Simulation summary

Formula; Space group; Case; Functional; Remark; Result; experiment
Ge2Au2Te5; P-3m1; P-3m1 order with 29% unlike pairs; rVV10; -; volume 27 Å³/atom; -
VSe2; -; 2D slab, +1% uniaxial strain along a shortest lattice vector; DFT-PBEsol; "not the ground state; doubtful"; "density of states within about 0.2 eV of the Fermi level 0.700 states/eV per atom; spin polarisation near the Fermi level -11.46 %; largest spin moment on one atom 0.305 μB"; -
L12 Pt3Zn; -; -; DFT-PBEsol; -; "lattice constant a 3.876 Å; density 18.56 g/cm³; mean distance to the nearest neighbour 2.740 Å"; a = 3.89 Å (L1_2, stable below about 800 C)
NbMo3Te8; P-6m2; -; DFT-r2SCAN; -; density of states within about 0.4 eV of the Fermi level 0.246 states/eV per atom; -
B1 RbI; -; at 1 GPa; MACE-MPA-0+D3(BJ) (machine-learned potential); -; "shear modulus (Hill average) 6.27 GPa; Young's modulus (Hill average) 16.73 GPa; enthalpy relative to the P63/mmc structure -30.61 meV/atom"; "RbI (Fm-3m) at ambient pressure: Young's modulus 13 GPa (polycrystal, 298 K); RbI (rock salt, Fm-3m) at ambient pressure: shear modulus 4.99 GPa (295 K, Hill average of measured single-crystal constants, ultrasonic pulse)"
tetragonal Sn5MgO6; P4mm, #99; -; optB88-vdW; -; mean electron mass 0.39 m_e; -
tetragonal Cs2TaNbO6; P4/mmm, #123; -; DFT-PBEsol; -; volume 14 Å³/atom; -
rhombohedral NaLiTa2O6; R3, #146; -3% biaxial strain in the (10-10) plane; DFT-PBE; -; mean in-plane stress, positive in tension -8.453 GPa; -
hexagonal GaS; P63/mmc, #194; started as NiAs type; DFT-PBEsol; doubtful: it includes the strain energy of another functional's geometry; energy relative to the P-6m2 structure 249.9 meV/atom; -
Li4BaMgSi2; Pmm2; -1.2% biaxial strain in the (100) plane; DFT-PBEsol; -; "energy relative to the unstrained cell 1.479 meV/atom; mean in-plane stress, positive in tension -0.851 GPa"; -
orthorhombic RuCu3; Cmmm, #65; -; PET-OMat-S (machine-learned potential); without LO-TO splitting; top optical phonon 260 cm-1; -
hexagonal TaW2Mo2C5; P-6m2, #187; -; DFT-r2SCAN; -; computed band gap 0.0 eV; -